Calculated properties

adsorbate-free Al (111) facet, surface Al atom (bonded to 9 Al, and to Si of the adsorbate; 0.2 Å above the adsorbate-free surface's top heavy atom) beside reacted Si2Cl6 (split into Cl5Si2 (on Al) and Cl (on Al)), surface concentration Γ = 0.91 nm⁻² by RPBE ΔSCF on r²SCAN+rVV10 geometries (remark: its lab check passed, but had no case like this; other products may be lower) -> BE(Al 2p3/2) relative to the Fermi edge with single-line experimental calibration 72.62 eV, Al 2p3/2 core-level shift with respect to the substrate line -0.02 eV
β-Si3N4(0001) with 6.0 OH and 6.0 NH per nm², Al atom (bonded to 2 C and Cl, and to O of the surface) of intact adsorbed AlMe2Cl, coverage 0.67 per nm² by HSE06 ΔSCF on r²SCAN+rVV10 geometries (remark: its lab check passed, but had no case like this; the surface is metastable, as it has a lower form; its calibration, in a metal, may not carry over; a bond of the surface opens) -> Al 2p3/2 binding energy (referenced to the vacuum level of the adsorbate-free surface, calibrated to one measured line) 77.97 eV
(0001) face of hexagonal-phase La2O3 after hydroxylation, with OH at an areal density of 10.0 nm⁻², Al atom (in C3H8AlO2; bonded to 2 O, and to 2 O of the surface) of the adsorbed product of the step O-AlMe(OiPr)* + H2O → O-Al(OH)(OiPr)* + CH4 (earlier: AlMe2(OiPr) monomer binds at O-H and loses Me as CH4), surface concentration Γ = 0.83 nm⁻² by PBEsol ΔSCF on r²SCAN+rVV10 geometries (remark: its lab check passed, but had no case like this; one of several forms of this termination; the surface is metastable, as it has a lower form; its calibration, in a metal, may not carry over; the product may have lower forms; a little less sure, as it converged slowly) -> Al 2p3/2 binding energy (referenced to the vacuum level of the adsorbate-free surface, calibrated to one measured line) 77.06 eV
bare Ge(100) slab with p(2×2) dimer buckling, Al atom (in AlCl2; bonded to 2 Cl, and to 2 Ge of the surface) of the adsorbed product of the step AlCl3 → AlCl2* + Cl*, surface concentration Γ = 0.78 nm⁻² by r²SCAN ΔSCF on r²SCAN+rVV10 geometries (remark: its lab check passed, but had no case like this; its calibration, in a metal, may not carry over; the product may have lower forms) -> Al 2p3/2 binding energy (referenced to the vacuum level of the adsorbate-free surface, calibrated to one measured line) 78.35 eV